First-principles data

According to r2SCAN+rVV10, a free-standing (101) slab of tetragonal (P42/nmc) Hf₀.₅Zr₀.₅O₂ with 5 cation layers (indexing cell 3.6 × 3.6 × 5.2 Å, alternate-plane Hf/Zr order, substitution per face: 2 NH for O per 45 Å²) (remark: not checked against measurements; sensitive to the arrangement of H; the k-mesh can miss a band edge) has an electron affinity (from the bulk band edge, face with the higher vacuum level) of 1.89 eV and an electron affinity (from the bulk band edge, face with the lower vacuum level) of 1.85 eV.

At the r2SCAN+rVV10 level, the band of the antisymmetric N-H stretch of weakly hydrogen-bonded NH2 bonded to Si (one mode per cell) at the reacting site after the step N-H* + SiH3(NiPr2) → N-SiH3* + HNiPr2 on β-Si₃N₄(0001) functionalized with NH₂ at 6.0/nm² and NH at 6.0/nm² (slab model with a cell area of 1.5 nm²) (remark: the product may have lower forms) shows a mean length of the stretching bonds of 1.011 Å, a Cartesian force constant between the bond's two atoms (along the bond) of 41.9 eV/Å² and a hydrogen-bond length from H to N of 2.26 Å.

According to PBEsol + Landauer transport, the Σ59 (553)[1-10] symmetric tilt grain boundary in bcc W (remark: the same calculation in r2SCAN missed its lab check) has a specific resistance of 1.50 fΩ m², a mean electron reflection probability of 58.0 % and a Landauer conductance per area of 0.3868 ×10¹⁵ S/m².

At the r2SCAN meta-GGA level, an H atom (of a hydroxyl; nearest O at 0.977 and 2.25 Å; its O has Zn at 2.05 Å (which has 4 O), In at 2.11 Å (4 O)) at an O vacancy holding two H (charge +2; as one H on metal and a hydroxyl; the missing O was bonded to 4 In; nearest metals In at 1.9 Å, In at 2.2 Å, In at 2.3 Å, In at 2.3 Å and Zn at 3.5 Å) in amorphous In-Zn oxide (In:Zn = 1:1) (remark: such values missed their lab check, which had only other elements; a learned potential made the glass) shows a quadrupole coupling C_Q of ²H of 0.264 MHz and a field-gradient asymmetry η of 0.04.

At the B2GP-PLYP-D3(BJ)//ωB97X-D3(BJ) level, O⁻ production by DEA to gas-phase WOBr₃ with WBr₃ as the neutral fragment (remark: not checked against measurements) shows a thermochemical threshold energy at 0 K of 5.98 eV.

At the r2SCAN meta-GGA level, a Ga atom (bonded to 4 O; 3.73 Å from the defect) at interstitial H (charge -1; as H on metal; nearest metals Zn at 1.6 Å, Ga at 2.2 Å, Ga at 2.4 Å, Ga at 2.9 Å and Ga at 3.0 Å) in amorphous GaZnO_x (Ga/Zn = 1/1) (remark: not checked against measurements; a learned potential made the glass; usually not the lowest form at this charge; without the cell's charged background, about 0.2 eV higher per unit of positive charge; with the core hole its sign may differ) shows an initial-state Ga 1s binding-energy shift (relative to its element's mean in the defect-free film) of 0.13 eV and an initial-state Ga 1s binding-energy shift (relative to the same atom without the defect) of -0.05 eV.

At the r2SCAN+rVV10 level, InCp adsorbed on hydroxylated β-Ga2O3(010), with 5.8 terminal OH and 5.8 bridging OH per nm² (coverage 0.73 × 10¹⁴ cm⁻², molecular state) shows a net Bader charge on the adsorbate of 0.07 e and a vacuum level shift on adsorption of -0.24 eV.

At the PBE0-D3(BJ) level, the gas-phase reaction Si(GeH3)Cl3 → SiCl3 + GeH3 shows a bond dissociation enthalpy at 298 K of 299.2 kJ/mol and a reaction entropy at 298 K and 1 bar of 165 J/(mol K).

At the rev-vdW-DF2 level, Ge_Ru in Ru(0001) (site depth 4.2 Å) shows a height of Ge above the clean surface's top atoms of -4.21 Å, a displacement of Ge from the lattice site of 0.02 Å, a distance from Ge to the nearest Ru of 2.67 Å, a Bader charge of Ge of 0.19 e and a largest displacement of a host atom of 0.04 Å.

At the PBE0-D3(BJ)//ωB97X-D3(BJ) level, the gas-phase dissociative ionization e⁻ + Htfac → CH3C(O)CHCCF3 + OH⁺ + 2 e⁻ (parent molecule: trifluoroacetylacetone (enol)) shows a thermochemical threshold energy at 0 K of 18.09 eV.

At the r2SCAN meta-GGA level, an O atom (bonded to 2 In and 2 Zn; 3.02 Å from the defect) at an O vacancy holding one H (charge +1; as H on metal; the missing O was bonded to 1 In and 2 Ga; nearest metals Ga at 1.7 Å, In at 2.2 Å, Ga at 2.5 Å, Zn at 3.0 Å and Ga at 3.5 Å) in low-density amorphous InGaZnO₄ (5.53 g/cm³) (remark: such values missed their lab check; a learned potential made the glass) shows a quadrupole coupling C_Q of ¹⁷O of -4.36 MHz and a field-gradient asymmetry η of 0.31.

According to HSE06 hybrid DFT, Pca2₁ HfO₂ with La on 12.5% and W on 6.25% of the cation sites (stress-free, Hf₂₆La₄W₂O₆₄ SQS supercell, one configuration) has a mean static permittivity (at fixed strain) of 26.6, a static permittivity along the long axis a (at fixed strain) of 20.3, a static permittivity along b (at fixed strain) of 31.9 and a static permittivity along the polar axis c (at fixed strain) of 27.5.

At the PBE0-D3(BJ) level, gaseous Al(N(CH3)2)2(MeCp) shows a shortest Al-C distance (centre to ligand) of 2.189 Å, a longest Al-C distance (centre to ligand) of 2.373 Å, a Al-N distance (centre to ligand) of 1.80 Å, an intrinsic atomic orbital charge on the central Al of 1.21 e and a Bader charge on the central Al of 2.44 e.

According to rev-vdW-DF2//r2SCAN+rVV10, the reaction O-H* + SiH3(NiPr2) → O-SiH3* + HNiPr2 (SiH3(NiPr2) = (diisopropylamino)silane) on methylated amorphous SiO2 (a model of SiOCH), with 2.8 Si-CH3 and 1.4 OH per nm² (1.45 nm² cell) (remark: r2SCAN+rVV10 missed its lab check on barriers; one patch of a glass that a learned potential made; the slab may have a lower form) has an activation barrier (from the adsorbed state) of 0.28 eV and a transition-state energy (relative to the separated reactants) of -0.41 eV.

According to r2SCAN meta-GGA, a Si dangling bond back-bonded to three Si atoms near the Si₂N₂O/Si(001) interface (1.0 Å into the Si from interface 2, total charge +1, reaction: Si-H → bare Si + H in a nearby bond) (remark: one path at one site in one model; the same calculation in HSE06 missed its lab check) has an energy of the transition state relative to the neutral passivated site alone and a hole at the valence edge of Si of 2.21 eV.

At the CCSD(T)//ωB97X-D3(BJ) level, gaseous AlHF2 (name: difluorohydridoaluminium) shows a vertical ionization energy of 13.25 eV and an adiabatic ionization energy of 11.94 eV.

At the collision-limit rate theory on PW6B95-D3(BJ)//ωB97X-D3(BJ) level, gas-phase ligand exchange between Hf(CH₃O)₄ and BH₃ to form HfH(CH₃O)₃ and BH₂OCH₃ (remark: not checked against measurements; no saddle was found, and the real rate may be far lower; the pair may be trapped as a complex) shows a log10 of an upper bound on the rate constant in cm³ molecule⁻¹ s⁻¹ (100 °C, high-pressure limit) of -9.3, a log10 of an upper bound on the rate constant in cm³ molecule⁻¹ s⁻¹ (200 °C, high-pressure limit) of -9.2, a log10 of an upper bound on the rate constant in cm³ molecule⁻¹ s⁻¹ (300 °C, high-pressure limit) of -9.2 and a log10 of an upper bound on the rate constant in cm³ molecule⁻¹ s⁻¹ (400 °C, high-pressure limit) of -9.1.

According to r2SCAN meta-GGA, an O atom (bonded to 1 In and 2 Zn; to 1 In and 3 Zn without the defect; 2.42 Å from the defect) at interstitial H (charge -1; as a hydroxyl; nearest metals Zn at 2.4 Å, Zn at 2.6 Å, Zn at 2.6 Å, Ga at 2.7 Å and In at 2.7 Å) in amorphous InGaZnO_x (In/Ga/Zn molar ratio 1/1/4) (remark: such values missed their lab check; a learned potential made the glass; the structure isn't a minimum in HSE06; it may ionize in a larger cell; metals trap two of the electrons, and in HSE06 such forms are almost never as stable as charge +1) has a quadrupole coupling C_Q of ¹⁷O of -3.43 MHz and a field-gradient asymmetry η of 0.87.

At the r2SCAN+rVV10 level, XeF₂ on the bare titanium (0001) surface (coverage 0.84 per nm², reacted: split into Xe (unbound) and 2 × F (on Ti), 2 Xe-F bonds opened) (remark: the slab's magnetism is unchecked; the slab's magnetism is probably much exaggerated) shows a nonlocal dispersion term of the adsorption energy of -0.24 eV.

At the r2SCAN+rVV10 level, a neutral Al atom on Ga's site in clean Ga-adatom GaN(0001)-(2×2) surface (1.05 nm² simulation cell) shows a Bader charge of the Al atom (in an adatom's place) of 1.09 e, a Bader charge of the Al atom (in the top atomic layer (a site that bears an adatom)) of 2.28 e, a Bader charge of the Al atom (in the top atomic layer (a threefold site)) of 2.45 e, a Bader charge of the Al atom (in the third atomic layer) of 2.50 e and a Bader charge of the Al atom (in the fifth atomic layer) of 2.50 e.

According to PBE0-D3(BJ)//ωB97X-D3(BJ), the gas-phase dissociative ionization e⁻ + SeCl(OMe) → Se(OMe) + Cl⁺ + 2 e⁻ (remark: not checked against measurements) has a thermochemical threshold energy at 0 K of 15.66 eV.

At the r2SCAN+rVV10 level, a surface O atom (bonded to Zn, and to W of the adsorbate; 0.5 Å above the adsorbate-free surface's top heavy atom) beside the adsorbed product of the step O-H* + WF6 → O-WF5* + HF on (0001) face of wurtzite-structure ZnO after hydroxylation, carrying 5.6 OH bridges per nm² (at a coverage of 0.92/nm²) (remark: the slab has an unscreened polarization field; the product may have lower forms) shows a bond length O-Zn of 1.95 Å and a bond length O-W (to the adsorbate) of 1.77 Å.

According to r2SCAN-D4//ωB97X-D3(BJ), the gas-phase dissociative electron attachment e⁻ + BOCl → BCl⁻ + O (remark: not checked against measurements) has a thermochemical threshold energy at 0 K of 8.20 eV.

At the B3LYP-D4/C-PCM level, the second intermediate in the aqueous cleavage of the Si-O bond of Si(OH)3-OH by water (helped by H3PO4) (3 further explicit waters, etchant at 1 mol/L, associative path; at this point: adduct) shows a Si-O distance (bond to the leaving group) of 2.011 Å.